With r²SCAN, we obtain for AlB2-type BaGa$_{2}$ (P6/mmm) a bulk modulus B of 41 GPa.

With r²SCAN, we obtain for rubidium aluminum molybdenum oxide (RbAlMo$_{2}$O$_{8}$) (P$\bar{3}$) a bulk modulus B of 17 GPa.

With r²SCAN, we obtain for intermetallic MgIrPdGa (F$\bar{4}$3m) a bulk modulus B of 170 GPa.

Calculations on K2AuBS4 (I4/mcm) (no spin) with r²SCAN yield a bulk modulus B of 35 GPa.

With r²SCAN, we obtain for RhAs (Pnma) a bulk modulus B of 172 GPa.

Calculations on Mg₂Ir₅ZnB₂ (#127) with GGA-PBE yield a bulk modulus B of 205 GPa.

With r2SCAN+rVV10, we obtain for rubidium lithium chromium oxide (RbLiCrO$_{4}$) (P31c) a bulk modulus B of 36 GPa.

Calculations on cubic perovskite BaRuO$_{3}$ (spin-unpolarized) with r²SCAN yield a bulk modulus B of 186 GPa.

Calculations on rhenium boride (Re$_{2}$B) (P6$_{3}$/mmc) with r²SCAN yield a bulk modulus B of 374 GPa.

With r2SCAN+rVV10, we obtain for Cs2Zn(SeO3)2 (R-3m) a bulk modulus B of 54 GPa.

With r²SCAN, we obtain for Lu2RhIn8 (P4/mmm) a bulk modulus B of 73 GPa.

With r2SCAN+rVV10, we obtain for Tl2ZnTe4 (I-42d) a bulk modulus B of 21 GPa.